Calculated properties

formula; system; functional; result
the first transition state in the aqueous cleavage of the Si-C bond of SiH-CH2 at a corner of the cage Si4(CH2)6, whose other corners bear H (a cluster model of SiC) by acid hydrolysis with H3O⁺; "3 further explicit waters, etchant at 1 mol/L, dissociative path; at this point: 3 H transfers"; B3LYP-D4/C-PCM; "distance between the central Si and the leaving C 1.974 Å; imaginary frequency magnitude 311 cm-1"
intermediate of the gas-phase reaction Al(CH3CH(CH3)O)(CH3)2 + Si(OH)3(Si(OH)3) → Al(CH3CH(CH3)O)(Si(OH)3)(CH3) + Si(OH)3(CH3); "singlet, whose only reacting bonds are the old Si-Si and the new Si-C; second reactant: a molecular model of an oxygen vacancy, which is an Si-Si bond; surface modeled: silica"; ωB97X-D3(BJ); "Si–C distance (bond formed in the reaction) 1.87 Å; bond order (Mayer) of the Si–C bond formed on going from reactants to products 1.20"
transition state of the gas-phase ligand metathesis of Co(CH2CHCH2)(CO)3 with SiH2I2 yielding CoI(CO)3 and SiH2ICH2CHCH2; singlet PES; ωB97X-D3(BJ); "r_Si–C (forming bond) 1.90 Å; MBO of the forming Si–C bond 1.00"
transition state of the gas-phase ligand metathesis of SnH3(CH3) with SiH4 yielding SnH4 and SiH3CH3; singlet PES; ωB97X-D3(BJ); "r_Si–C (forming bond) 2.17 Å; MBO of the forming Si–C bond 0.60"
transition state of the gas-phase ligand metathesis of Rh(CH2CHCH2)(CO)2 with SiCl(CH3)3 yielding RhCl(CO)2 and Si(CH2CHCH2)(CH3)3; elementary reaction 2 of 2 in the spin-singlet route; ωB97X-D3(BJ); "Si–C distance (bond formed in the reaction) 2.12 Å; bond order (Mayer) of the Si–C bond formed on going from reactants to products 0.67"